Computed values

## low-density a-InGaZnO₄ model with ρ = 4.75 g·cm⁻³, Ga atom (neighbours O at 1.79, 1.83 and 1.85 Å; nearest metal Ga at 2.90 Å; 1.86 Å from the defect) at an O vacancy (charge +1; the missing O was bonded to 2 Ga and 1 Zn; nearest metals Ga at 1.7 Å, Ga at 1.9 Å, Zn at 2.3 Å, Ga at 3.6 Å and In at 3.8 Å)
r2SCAN meta-GGA results
remark: not checked against measurements; a learned potential made the glass; this method's Ga and In couplings were 30 to 70% too small in two measured radicals; the isotropic part lacks core polarization; this form is never the stable one in HSE06
isotropic hyperfine coupling a_iso of gallium-69: 647 MHz
smallest-magnitude principal component of the ⁶⁹Ga HFC tensor: 606 MHz
principal value of A(⁶⁹Ga) with the second-largest magnitude: 608 MHz
⁶⁹Ga hyperfine principal value (largest in magnitude): 727 MHz

## amorphous SiO2 with 4.1 OH per nm², (1-ethyl-1,4-cyclohexadiene)(ethylbenzene)ruthenium adsorbed on a full inhibitor layer of bis(dimethylamino)dimethylsilane (bound by SiMe2(NMe2)2 + H* → SiC4H12N* + C2H7N; 2.1 per nm²), less one molecule per cell,, 1.45 nm² cell
r2SCAN+rVV10 results
remark: one patch of a glass that a learned potential made; the reference layer relaxed to a lower form; the slab has a lower form
d_min(H_molecule–Si_surface): 2.98 Å
precursor Ru height relative to the top of the undisturbed layer (highest heavy atom): 0.3 Å
net Bader charge of the adsorbed molecule: 0.02 e

## elemental silicon, C interstitial defect, charge -1, spin 1/2, about Cs symmetry, nucleus: Si with 1 C at 1.76 Å and 2 Si at 2.28 Å, with the most spin
DD-PBE0 on HSE06 geometries results
remark: the isotropic part lacks core polarization
²⁹Si isotropic hyperfine coupling constant: -101 MHz
²⁹Si dipolar hyperfine coupling T (A∥ = a_iso + 2T): -37.6 MHz

## H2 adsorbed on Ru(0001)
rev-vdW-DF2 results
remark: this method missed its lab check
E_ad (negative = bound): -0.52 eV

## hydroxylated m-HfO₂(1̄11) slab with 2.3 singly coordinated and 2.3 bridge-bonded OH groups per nm² of surface, F atom (in F5W; bonded to W; F-W 1.84 Å) of the adsorbed product of the step O-H* + WF6 → O-WF5* + HF, θ = 0.76 nm⁻²
PBEsol ΔSCF on r2SCAN+rVV10 geometries results
remark: not checked against measurements; the product may have lower forms
F 1s binding energy shift relative to F bonded to W in gas-phase WF₆: -3.11 eV

## bare (110) face of molybdenum, reaction C4H10N* → C4H9N + H* at a full inhibitor layer of butylamine (bound by BuNH2 → C4H10N* + ½ H2; 5.9 per nm²), 1.54 nm² surface unit cell
transition-state theory on rev-vdW-DF2//r2SCAN+rVV10 results
remark: r2SCAN+rVV10 missed its lab check on layers' densities and losses; a lower path may exist
Arrhenius activation energy in the forward direction at 250 °C: 0.76 eV
log10 k_fwd (k_fwd in s⁻¹) at 250 °C: 6.0
log10(k_rev/s⁻¹) at 250 °C: 2.8